Simulation summary

Within DFT-r2SCAN, Sr6MgGa2 (Immm, no. 71) is found to have a N(E_F) of 0.63 per eV per atom.

Hf2Zn2In (P4/mbm) was studied in DFT-r2SCAN, where its N(E_F) equals 0.32 per eV per atom.